Simulation summary

Pt9MgSc2 (space group No. 123) / r2SCAN / resistivity–mean free path product along the worst axis: 13.0 ×10⁻¹⁶ Ω m²
MgY3La4Te8 (space group No. 166) / r2SCAN+rVV10 / resistivity–mean free path product along the worst axis: 21.5 ×10⁻¹⁶ Ω m²
Al3PtZr3Ge2 (space group No. 189) / r2SCAN / resistivity–mean free path product along the worst axis: 38.1 ×10⁻¹⁶ Ω m²
Ir2CsAs2 (space group No. 139) / r2SCAN / resistivity–mean free path product along the worst axis: 125 ×10⁻¹⁶ Ω m²
GaIn5Sr (space group No. 123) / r2SCAN / resistivity–mean free path product along the worst axis: 16.2 ×10⁻¹⁶ Ω m²
PtPd4V5 (space group No. 123) / r2SCAN / resistivity–mean free path product along the worst axis: 10.3 ×10⁻¹⁶ Ω m²
GaIrMg (space group No. 107) / r2SCAN / resistivity–mean free path product along the worst axis: 26.5 ×10⁻¹⁶ Ω m²
PtLa3Te2 (space group No. 139) / r2SCAN+rVV10 / resistivity–mean free path product along the worst axis: 64.5 ×10⁻¹⁶ Ω m² / spin polarization of the current: -1 %
InNi4Ca2Ge3 (space group No. 115) / r2SCAN / resistivity–mean free path product along the worst axis: 20.8 ×10⁻¹⁶ Ω m²
Al2Pt9Nb (space group No. 123) / r2SCAN / resistivity–mean free path product along the worst axis: 24.2 ×10⁻¹⁶ Ω m²
AuCuPtSc (space group No. 119) / r2SCAN / resistivity–mean free path product along the worst axis: 18.9 ×10⁻¹⁶ Ω m²
SnPt6La2 (space group No. 12) / r2SCAN / resistivity–mean free path product along the worst axis: 28.0 ×10⁻¹⁶ Ω m²
V9Nb2Zr (space group No. 166) / r2SCAN / resistivity–mean free path product along the worst axis: 27.4 ×10⁻¹⁶ Ω m²
ZnAgSr2 (space group No. 11) / r2SCAN / resistivity–mean free path product along the worst axis: 31.1 ×10⁻¹⁶ Ω m²
Ir2NiCo2 (space group No. 2) / r2SCAN / resistivity–mean free path product along the worst axis: 15.0 ×10⁻¹⁶ Ω m² / spin polarization of the current: 2 %
Zn4Pd2Y (space group No. 136) / r2SCAN / resistivity–mean free path product along the worst axis: 16.3 ×10⁻¹⁶ Ω m²
Ni2MnAl (space group P4/mmm) / r2SCAN / resistivity–mean free path product along the worst axis: 14.6 ×10⁻¹⁶ Ω m² / spin polarization of the current: 37 %
La2Ir2Sn (space group C2/c) / r2SCAN / resistivity–mean free path product along the worst axis: 42.8 ×10⁻¹⁶ Ω m²
CrTeSe4 (space group No. 10) / r2SCAN+rVV10 / resistivity–mean free path product along the worst axis: 86.9 ×10⁻¹⁶ Ω m² / spin polarization of the current: 19 %
Cu2Au2Ga (space group C2/c) / r2SCAN / resistivity–mean free path product along the worst axis: 13.2 ×10⁻¹⁶ Ω m²
Au2Cu8Pt (space group No. 71) / r2SCAN / resistivity–mean free path product along the worst axis: 12.3 ×10⁻¹⁶ Ω m²
Ni6Sc3P5 (space group No. 59) / r2SCAN / resistivity–mean free path product along the worst axis: 30.1 ×10⁻¹⁶ Ω m²
InPd3La2Si4 (space group No. 115) / r2SCAN / resistivity–mean free path product along the worst axis: 51.8 ×10⁻¹⁶ Ω m²
RuY3B7 (space group No. 63) / r2SCAN / resistivity–mean free path product along the worst axis: 71.4 ×10⁻¹⁶ Ω m²
Pt2SrBa2 (space group No. 127) / r2SCAN / resistivity–mean free path product along the worst axis: 56.7 ×10⁻¹⁶ Ω m²
GaPt14Pd (space group No. 38) / r2SCAN / resistivity–mean free path product along the worst axis: 16.3 ×10⁻¹⁶ Ω m²
Sc2Nb4Zn3C3 (space group C2/c) / r2SCAN / resistivity–mean free path product along the worst axis: 35.7 ×10⁻¹⁶ Ω m²
CuAg2SbTe4 (space group No. 121) / r2SCAN+rVV10 / resistivity–mean free path product along the worst axis: 70.1 ×10⁻¹⁶ Ω m²
Cu3AsSe2S2 (space group No. 5) / r2SCAN / resistivity–mean free path product along the worst axis: 112 ×10⁻¹⁶ Ω m²
Mg2B (space group R3m) / r2SCAN / resistivity–mean free path product along the worst axis: 16.3 ×10⁻¹⁶ Ω m²
Ti5S2 (space group C2/c) / r2SCAN / resistivity–mean free path product along the worst axis: 36.0 ×10⁻¹⁶ Ω m²
In5Pd6Sc (space group No. 65) / r2SCAN / resistivity–mean free path product along the worst axis: 15.6 ×10⁻¹⁶ Ω m²